Calculations on intermetallic TaWNb in P3m1 with PBEsol (remark: doubtful: it includes the strain energy of another functional's geometry) yield a formation energy from the elements of 0.34 eV atom⁻¹. With LDA, we obtain for GeBi2Se2Te2 in I-4m2 a formation energy from the elements of -0.12 eV atom⁻¹. With r²SCAN, we obtain for Al2TaVO8 in P2 a formation energy from the elements of -3.04 eV atom⁻¹. With LAK, we obtain for MnP-type NiGe (remark: doubtful: it includes the strain energy of another functional's geometry) a formation energy from the elements of -0.15 eV atom⁻¹. With MACE-MPA-0 (machine-learned potential), we obtain for MoSiC2 in P-4m2 a formation energy from the elements of 0.23 eV atom⁻¹. Calculations on intermetallic HfMo in P-6m2 with LDA (remark: doubtful: it includes the strain energy of another functional's geometry) yield a formation energy from the elements of 0.36 eV atom⁻¹. Calculations on the magnesium titanium hydride MgTiH3 in Cmcm with PW91 (remark: doubtful: it includes the strain energy of another functional's geometry) yield a formation energy from the elements of -0.26 eV atom⁻¹. With r²SCAN, we obtain for Mn2AlB2 MAB phase in Cmmm (remark: doubtful: it includes the strain energy of another functional's geometry) a formation energy from the elements of -0.36 eV atom⁻¹.